DFT results

Fr4SnTe4 (I-42m) by HSE06 -> computed direct band gap 2.33 eV
Ge2O5W (Cc) by r2SCAN -> computed direct band gap 1.00 eV